SnZnMg₄ (P4/mmm, no. 123)
functional: PET-OMAD-S (machine-learned potential)
formation energy: -0.05 eV per atom

ZnNaSH (R3̄m, no. 166)
functional: DFT (r2SCAN)
formation energy: -0.78 eV per atom

Ga₂Ti₄CN (P3̄m1, no. 164)
functional: SCAN+rVV10
remark: doubtful: it includes the strain energy of another functional's geometry
formation energy: -1.14 eV per atom

NbHf₃N₃ (R3m, no. 160)
functional: DFT-PBEsol
formation energy: -1.42 eV per atom

AgAuY₂ (Amm2, no. 38)
functional: DFT-PBEsol
formation energy: -0.61 eV per atom

HgSe (Pnma, no. 62)
functional: PET-OMat-S+D3(BJ) (machine-learned potential)
formation energy: -0.13 eV per atom
measured: HgSe (sphalerite, F-43m): formation enthalpy = -59.413 kJ/mol, or -0.30789 eV/atom (298 K)

Eu6STe5 (C2/m)
functional: DFT (r2SCAN)
remark: doubtful: it includes the strain energy of another functional's geometry
formation energy: -2.02 eV per atom

AlNa₃As₂ (Ibam, no. 72)
functional: r2SCAN+D3(BJ)-ATM
formation energy: -0.66 eV per atom

SbRhF₆ (R3̄, no. 148)
functional: SCAN+rVV10
formation energy: -2.11 eV per atom

SnCd₄S₅ (I4/mmm, no. 139)
functional: TM
formation energy: -0.58 eV per atom

La₂CaSe₃ (P3̄m1, no. 164)
functional: hybrid DFT (HSE06)
formation energy: -2.19 eV per atom

MgZn3Sn4As8 (P1)
functional: vdW-DF3-opt2
remark: doubtful: it includes the strain energy of another functional's geometry
formation energy: -0.17 eV per atom

SnS₂ (P2₁, no. 4)
functional: DFT-PBEsol
formation energy: -0.26 eV per atom
measured: SnS2 (P-3m1): formation enthalpy = -40 kcal/mol (298 K)

NaAuHPS4 (P1)
functional: r2SCAN+SOC
formation energy: -0.47 eV per atom

SnKFI₂ (P2₁/m, no. 11)
functional: MS-PBEl
remark: doubtful: it includes the strain energy of another functional's geometry
formation energy: -1.41 eV per atom

Pd₂Na (Fd3̄m, no. 227)
functional: DFT-PBEsol
formation energy: -0.10 eV per atom

Cs2Na2HgSb2 (R-3m)
functional: hybrid DFT (HSE06)
formation energy: -0.43 eV per atom

AlTa₂ (I4/mmm, no. 139)
functional: RPA@r2SCAN
formation energy: -0.13 eV per atom
measured: AlTa2 (P42/mnm): formation enthalpy = -0.118 eV/atom (298 K, Knudsen effusion mass spectrometry)

BiScCa₂O₆ (R3̄, no. 148)
functional: DFT-PBEsol
formation energy: -2.50 eV per atom

Zr4C2SbS (P-6m2)
functional: r2SCAN-L
formation energy: -1.19 eV per atom

CuAuScMg (F4̄3m, no. 216)
functional: DFT (r2SCAN)
formation energy: -0.51 eV per atom

In₂SrBaO₆ (Fm3̄m, no. 225)
functional: TPSS
formation energy: -1.79 eV per atom

ordered GaSe₀.₅S₀.₅ (R3m, no. 160)
functional: r2SCAN+rVV10
formation energy: -0.73 eV per atom

Ga₄PAsSb₂ (R3m, no. 160)
functional: DFT (r2SCAN)
formation energy: -0.30 eV per atom